PBEsol gives Ti5Zn4Al (space group P4/mmm) (remark: doubtful) a magnetic moment per atom of 0.07 μB per atom.
r²SCAN predicts that Cs2U2HfTiTe10 (space group P2/m) has a magnetic moment per atom of 0.26 μB per atom.
r²SCAN predicts that Ti6MnP2 (10-10) (space group P-62m) (17.6 Å thick) (remark: doubtful) has a magnetic moment per atom of 0.21 μB per atom.
PBEsol gives a film, in (10-10) orientation, of Y6MnSn2 (film thickness ~14 Å, plane indexed on the ordered lattice) a magnetic moment per atom of 0.00 μB per atom.
PBEsol gives the (110) surface of ZrTi4Co (space group P4/mmm) (8.4 Å film) a magnetic moment per atom of 0.00 μB per atom.
HISS predicts that CsGdTe4 (100) (space group P4/nbm) (13.5 Å thick) has a magnetic moment per atom of 1.17 μB per atom.
PBEsol gives Fe6PtPdNi2 (110) (space group P4mm) (7.5 Å thick) a magnetic moment per atom of 1.90 μB per atom.
vdW-DF-cx gives Cs2KCr3Te6 (space group C2/m) a magnetic moment per atom of 0.75 μB per atom.
r²SCAN predicts that Ce2Ni2Sn (010) (space group Immm) (5.8 Å thick) has a magnetic moment per atom of 0.30 μB per atom.
LDA+U gives TlCrBF6 (space group P1) a magnetic moment per atom of 0.44 μB per atom.
BEEF-vdW predicts that ZrRuFeSn (110) (space group F-43m) (11.1 Å thick) has a magnetic moment per atom of 0.17 μB per atom.
r2SCAN+rVV10 predicts that a freestanding sheet of CdCl2-type cobalt(II) chloride (space group R-3m) (1 layer thick) has a magnetic moment per atom of 1.00 μB per atom.